DFT results

With PBEsol, we obtain for MgZnCd5Te7 [Cm] a lowest ω_opt(Γ) (< 0 if imaginary) of 23.20 cm-1.

With HSE06, we obtain for AsGaPTl [#160] a calculated VBM–CBM gap of 0.00 eV.